alpha-beryllium oxide, under 2 GPa pressure | HSE06+BSE | binding energy E_bind of the lowest momentum-direct exciton 0.667 eV | lowest bright exciton energy 8.957 eV | refractive index at λ = 589 nm from the Bethe–Salpeter equation 1.791 [observed: BeO (P63mc) at ambient pressure: refractive index 1.73; BeO (wurtzite, P63mc) at ambient pressure: exciton binding energy 175 meV]